Simulation summary

| formula | space group | functional | density [g/cm³] | mean distance to the nearest neighbour [Å] | lattice constant a [Å] | lattice constant c [Å] | mean distance from Bi to its 4 nearest neighbours [Å] |
|---|---|---|---|---|---|---|---|
| AuSnBi | #146 | r²SCAN | 10.74 | 2.810 | 6.902 | 17.70 | 2.942 |